formula  space group  system  functional  volume in RPBE [Å³ per atom]  formation energy in RPBE [eV per atom]
hexagonal Hf5 Ni1 Sn3  P63/mcm  compare: mixture  RPBE  21.11  -0.375
Ti2Ge3Si  C2221  compare: mixture  RPBE  16.01  -0.396